According to r2SCAN-D4//ωB97X-D3(BJ), gaseous Zr(OtBu) (name: (tert-butoxo)zirconium) (remark: not checked against measurements) has a vertical ionization energy of 5.62 eV, an IP_ad of 5.56 eV, a vertical electron affinity EA_v of 0.40 eV, an electron affinity E(optimized neutral) − E(optimized anion) of 0.51 eV and a VDE of the anion of 0.62 eV. At the r2SCAN+rVV10 level, the etch step (*O)3Si(OH) + HF(g) → (*O)3SiF + H2O(g) (HF replacing OH, with a neighbouring group of the surface as the proton's relay) on SiO₂(101) (α-cristobalite) with a surface hydroxyl density of 4.9 nm⁻² in the form of single silanols (periodic surface cell, 1.63 nm² in area) shows a silicon-fluorine distance in the transition-state geometry, for the bond that forms of 1.78 Å, a O-H distance at the transition state (a bond that the reaction forms, shorter of two) of 1.00 Å, a O-H distance at the transition state (a bond that the reaction forms, longer of two) of 1.69 Å, a F-H separation at the saddle point (bond broken in the reaction) of 1.72 Å, an O-H separation at the saddle point (bond broken in the reaction) of 1.04 Å and a Si-O separation at the saddle point (bond broken in the reaction) of 1.72 Å. At the ωB97M-V//r2SCAN+rVV10 level, the etch reaction 1/2 Y2O3(s) + 3 HCl(g) + PMe3(g) → YCl3(PMe3)(g) + 1.5 H2O(g) of periodic bulk crystal of Y₂O₃ (Ia-3) (remark: only r2SCAN+rVV10 has a lab check's verdict) shows an overall reaction energy per atom removed of -0.13 eV. According to r2SCAN+rVV10 on r2SCAN geometries, one impact of a neutral 25 eV Ar atom on surface obtained by adding 10.2 Cl atoms per nm² to pristine Si(100) with tilted dimers in p(2×2) order (incident along the normal, on a line that passes 1.95 Å from Cl 1.1 Å below the top and 1.75 Å from Si 4.3 Å below the top, slab at 0 K, at the moment of the greatest force on the projectile) (remark: not checked against measurements; one trajectory, not a mean) has a potential energy relative to the slab at rest and the projectile at infinity of 13.62 eV. At the r2SCAN-D4//ωB97X-D3(BJ) level, the gas-phase dissociation Sc(OMe)3 → Sc(OMe)2 + OCH3 (remark: not checked against measurements) shows a bond dissociation energy at 0 K of 4.68 eV. At the r2SCAN with semicore states level, an In atom (bonded to 6 O at 2.11 to 2.41 Å) in amorphous In-Ga-Zn oxide (In:Ga:Zn = 10:1:1) (defect-free, quenched sample 4) (remark: such values missed their lab check, which had only other elements; a learned potential made the glass) shows a ¹¹⁵In quadrupole coupling C_Q (eQV_zz/h) of 226 MHz. At the r2SCAN level, interstitial C at the (114)[1-10] symmetric tilt grain boundary in C11b WSi2 (one solute atom per 0.82 nm²) (remark: not checked against measurements) shows a change in ideal work of separation per segregant atom, Rice-Wang thermodynamic model, segregant at its most favourable site on either fracture surface (negative if embrittling) of -1.53 eV, a ΔW_sep (solute at its lowest-energy fracture-surface site) of -0.30 J m-2 and a surface binding energy of the solute with respect to an interstitial site in bulk WSi₂, most stable site on either fracture surface, negative for binding of -4.56 eV. According to scalar-relativistic CCSD(T), the As + Te system (two neutral atoms in free space) (lowest-lying state found, central collision (b = 0), energy in the centre-of-mass frame) (remark: not checked against measurements) has a minimum interatomic separation R_min in a collision at 1 eV of 1.896 Å, a minimum interatomic separation R_min in a collision at 3 eV of 1.822 Å, a minimum interatomic separation R_min in a collision at 10 eV of 1.660 Å, a minimum interatomic separation R_min in a collision at 30 eV of 1.442 Å, a minimum interatomic separation R_min in a collision at 100 eV of 1.155 Å and a minimum interatomic separation R_min in a collision at 300 eV of 0.909 Å. At the LAK ΔSCF on r2SCAN geometries level, an O atom (of a hydroxyl; neighbours Ga at 1.94 Å (which has 6 O), Ga at 2.07 Å (5 O), Zn at 2.50 Å (5 O); H at 0.972 Å; 0.97 Å from the defect) at interstitial H (charge -1; as a hydroxyl; nearest metals Ga at 2.4 Å, Ga at 2.5 Å, Zn at 2.5 Å, Ga at 2.6 Å and In at 2.7 Å) in a-InGaZnO₄ (cooling rate 3 K/ps) (remark: a learned potential made the glass; metals trap two of the electrons, and in HSE06 such forms are almost never as stable as charge +1; includes a lasting rearrangement of the glass; without the cell's charged background, about 0.2 eV higher per unit of positive charge) shows an O 1s core-level binding energy shift relative to the O average in the defect-free film of 1.14 eV. According to r2SCAN+rVV10, a Si atom (in C3H9Si; bonded to 3 C, and to S of the surface) of the adsorbed product of the step S-H* + SiMe3(NMe2) → S-SiMe3* + HNMe2 on dimerized Ge(100) (2×1) fully covered by SH/H pairs, one per dimer, with the SH groups in line along one side of the row (adsorption density 0.78 nm⁻²) (remark: the product may have lower forms) has a shortest Si–C bond length of 1.86 Å, a max. Si-C bond distance of 1.87 Å, a r(Si_ads–S_surf) of 2.17 Å and a height h above the top non-H atom of the adsorbate-free slab of 1.4 Å. At the r2SCAN level, orthorhombic antipolar Hf₀.₅Zr₀.₅O₂ (space group No. 61, Pbca) containing aluminum on 6.25% of its cation sites and charge-balancing oxygen vacancies on 1.56% of its O sites (epitaxially strained to the (001) plane of the polar phase at -2% biaxial strain, in its own lowest-energy orientation, single Hf₁₅Zr₁₅Al₂O₆₃ SQS) (remark: not checked against measurements) shows a total energy relative to the ferroelectric orthorhombic (Pca2_1) film of -19.1 meV per formula unit. According to r2SCAN ΔSCF on r2SCAN+rVV10 geometries, an O atom (in C5MoO5; bonded to C; one of 3 alike) of the adsorbed product of the step Mo(CO)6 → Mo(CO)5* + CO* on W(110) (clean surface) (adsorption density 0.88 nm⁻²) (remark: its lab check passed, but had no case like this; the product may have lower forms; a charge-transfer final state, so the main line may lie higher) has a BE(O 1s) relative to the Fermi edge with single-line experimental calibration of 532.41 eV. At the r2SCAN+rVV10 level, an antiparallel bilayer of PtSe2 with its upper layer shifted 5/12 of the cell's long diagonal from AbC CbA stacking (at +4% biaxial strain, sites lettered from the bottom, anions in capitals, AbC AcB is at 1/3) (remark: not checked against measurements) shows an energy referenced to the AbC AcB stacking order of 17.82 meV per unit cell, an interlayer distance between facing atomic planes of 2.908 Å and a ΔV (top vacuum − bottom vacuum) of 55.3 mV. According to r2SCAN-D4//ωB97X-D3(BJ), the gas-phase dissociative electron attachment e⁻ + Rh(CO)3(NO) → Rh(CO)2(NO)⁻ + CO (remark: not checked against measurements; the double hybrid and the other functionals disagree) has a 0 K thermochemical threshold energy of -0.89 eV. According to HSE06, ruthenium on the hafnium site in monoclinic hafnium oxide (charge 0, spin 1, about C1 symmetry, nucleus: Ru with 6 O at 1.92 to 2.19 Å, part of the defect and with the most spin) has a local spin population from Voronoi analysis of 1.588 electrons, a PAW-sphere s spin population of the atom of 0.007 electrons, a l = 1 component of the spin population in the atom's PAW sphere of 0.006 electrons, a d-orbital spin population in the atom's PAW sphere of 1.531 electrons and an atomic f spin population ρf (PAW sphere) of 0.001 electrons. According to ωB97M-V//r2SCAN+rVV10, the reaction Ti(CH3COO)3* + CH3COOH(g) → Ti(CH3COO)4* + H* (on O) at a top Ti atom (originally bonded to 5 O) on clean rutile TiO₂(110) surface (periodic surface cell, 1.15 nm² in area) (remark: not checked against measurements; a state may be metastable; crowded by its periodic images; sensitive to the slab's thickness) has a ΔE_rxn for the ligand-uptake step of -0.99 eV. At the r2SCAN level, one F atom replacing one O atom in amorphous Ga-Zn oxide (Ga:Zn atomic ratio 5:1) (O position with first-shell Ga at 1.81, 1.87, 1.96 Å in the undefected host, EF at the CB minimum, (1/2)F₂ and (1/2)O₂ as energy references) (remark: a learned potential made the glass; not checked against measurements; one site in one model) shows a charged-state formation energy (q = +1) of -0.40 eV. According to ωB97M-V/C-PCM//B3LYP-D4, the aqueous cleavage of the Si-N bond of Si(OH)3-NH2 (a cluster model of silicon nitride) by water (helped by NH4⁺) (3 further explicit waters, etchant at 1 mol/L, associative path) (remark: this method missed its lab check) has a Gibbs free energy of the reactant complex relative to the separated reactants at 25 °C of 26.9 kJ/mol, a Gibbs energy of activation for TS1 measured from the separated reactants (Si-O formation and H transfer, 25 °C) of 41.4 kJ/mol, a G_rel of the 1st intermediate (adduct, T = 25 °C, referenced to separated reactants) of 33.8 kJ/mol, a Gibbs energy ΔG at 25 °C of transition state 2 (2 hydrogen transfers) referenced to infinitely separated reactants of 33.5 kJ/mol, a G_rel of intermediate 2 (adduct, 25 °C, reference: reactants at infinite separation) of 0.1 kJ/mol and a Gibbs free energy of TS3 (Si-N bond cleavage) relative to the separated reactants at 25 °C of 6.8 kJ/mol. According to ωB97M-V//ωB97X-D3(BJ), gaseous ZnEt2(thf) (name: diethyl(tetrahydrofuran)zinc) (remark: not checked against measurements; the ion is at best metastable; a dipole-bound anion wouldn't show in this basis) has an adiabatic electron affinity (anion is a weakly bound complex of fragments) of -0.56 eV. At the optB88-vdW//rev-vdW-DF2 level, the elementary step Ni(CH₂CHCH₂)(CH₂CCH₂)* → Ni(CH₂CHCH₂)* + CH₂CCH₂* on Ni-terminated δ-phase Ni₂Si(100) (b < a < c setting) (remark: the same calculation in rev-vdW-DF2 missed its lab check) shows an intrinsic activation energy of the surface step, from the adsorbed reactant of 0.55 eV. According to LAK on r2SCAN geometries, R3m-phase InGaZnO₄ doped on the Ga site at Ti/(Ti + Ga) = 25 at.% (3.1×10²¹ Ti atoms/cm³) (layered Ga/Zn ordering, periodically repeated neutral impurities, r2SCAN lattice of the pure host crystal, spin-orbit coupling not included) (remark: not checked against measurements; one dopant per cell can't show mixed charge states; dopant states pin the Fermi level, so the carrier count is an estimate) has a number of free electrons per dopant atom of 0.61. At the rev-vdW-DF2 level, a layer of atomic H on the Ru(0001) surface (θ_H = 10.5 atoms/nm²) (remark: this method missed its lab check on pure metals; metastable, as a structure with another adatom moved lies lower) shows a mean adsorption energy per H atom (H taken from gaseous ½ H2, negative if exothermic) of -0.55 eV. At the harmonic transition-state theory on rev-vdW-DF2 level, the reaction CH3C(CH2)NC(CH3)NC(CH2)CH2* → CH3C(CH)NC(CH3)NC(CH2)CH2* + H* on Cu(111) (remark: this method missed its lab check on barriers) shows a log10(kf/s⁻¹) at 200 °C of 2.1, a log10(kf/s⁻¹) at 300 °C of 4.0, a log10(kf/s⁻¹) at 400 °C of 5.3 and a log10 of the reverse rate constant in s⁻¹ at 300 °C, per site at unit coverages of 7.1. At the vdW-DF2 level, MeNH2 adsorbed on bare RuAl(110) (molecular adsorption, coverage 1.00 nm⁻²) (remark: the same calculation in r2SCAN+rVV10 missed its lab check) shows an adsorbate binding energy Eb (more negative = stronger binding) of -0.93 eV. At the r2SCAN-D4//ωB97X-D3(BJ) level, the homogeneous gas reaction WO₂Cl₂ + CH₃OH → WO(CH₃O)(OH)Cl₂ (addition route) (remark: not checked against measurements) shows a 298 K activation enthalpy for the singlet channel measured from the separated-reactant asymptote of 21.0 kJ/mol. According to r2SCAN+rVV10, the reaction Si-H + H2 → Si-H + H2 of one molecule with one Si-H bond in hydrogenated amorphous silicon carbide (SiC:H) with 42% H (modelled as Si40C44H60) (at one 1.48 Å bond picked as typical, with the attacked Si bonded to H at 1.48, C at 1.84, C at 1.88 and C at 1.95 Å, and the leaving H to 1 Si) (remark: the glass is a bond-switching model; other bonds change too) has a ZPE correction to the TS energy (relative to the gas-phase molecule and the empty glass) of 0.11 eV. According to RPBE on rescaled rev-vdW-DF2 geometries, inward hopping of F at the Si termination of CoSi₂(111) (2.0 F nm⁻², initial state: lowest-energy site ≤ 2.58 Å deep, final state: lowest-energy site 2.58–5.16 Å deep) (remark: not checked against measurements; the thin clean slab is slightly more stable with its upper planes slid) has an overall ΔE‡ (no ZPE correction) of 0.56 eV. At the r2SCAN+rVV10 level, the reaction O(surface) + 2 HF(g) → 2 F(surface) + H2O(g) on fluorine-modified In₂O₃(111) (bixbyite, bare starting surface, 3.4 substitutions/nm², each replacing one O with 2 F) (periodic surface cell, 1.78 nm² in area) (remark: not checked against measurements; a rebuilt layer, which a real surface needn't reach) shows a mean energy change of the reaction on going from zero to this coverage of -1.89 eV and a mean ΔE_rxn from 1.7 nm⁻² up to this coverage of -1.51 eV. According to HSE06, a substitutional mercury atom in diamond (carbon) (total magnetic moment 3 μB for q = +1 and 2 μB for q = 0) (remark: the spin is unsure) has a ΔQ in the one-dimensional configuration coordinate diagram (+1/0) of 0.90 amu^½ Å and a maximum displacement of any atom between the q = +1 and q = 0 geometries of 0.05 Å. At the PBEsol on HSE06 geometries level, the model's 8 O atoms bonded to two Al in the amorphous Al2O3 in a stack of Al₂O₃ film on the In-terminated InAs(001) substrate (remark: atoms' shifts narrowly missed their lab check; one small model of the interface) shows an average initial-state oxygen 1s core-level binding energy shift with respect to the mean line position within the amorphous Al₂O₃ of -0.87 eV, a lowest initial-state O 1s BE shift with respect to the average line position inside the a-Al₂O₃ of -1.07 eV and a maximum initial-state O 1s core-level shift relative to the mean line inside the amorphous Al₂O₃ of -0.62 eV. According to HSE06, interstitial H near the interfaces of the Hf₀.₅Zr₀.₅O₂/SiO₂ stack on Si(001) (1.0 Å on the Si side of interface 1, the top Si(001) face under SiO₂, coordinated by 2 Si at charge +1 and by 1 Si at charge -1) (remark: one site in one model; a metastable level; a lower state of another sort isn't counted; this method missed its lab check) has a trap energy ET − EV for the +1/0 transition, referenced to the Si valence band of 1.09 eV, an E_CBM(Si) − ε(+1/0) of 0.03 eV, a (+1/0) charge transition level above the VBM of amorphous SiO₂ of 5.06 eV, a thermodynamic transition level (+1/0), energy below the conduction band minimum of amorphous SiO₂ of 2.41 eV, a (+1/0) charge transition level above the VBM of amorphous Hf₀.₅Zr₀.₅O₂ of 4.20 eV and a thermodynamic transition level (+1/0), energy below the conduction band minimum of amorphous Hf₀.₅Zr₀.₅O₂ of 1.11 eV. According to r2SCAN, interstitial aluminum in zinc-blende boron phosphide has a nearest-neighbor Al-B distance (charge state 0) of 1.98 Å.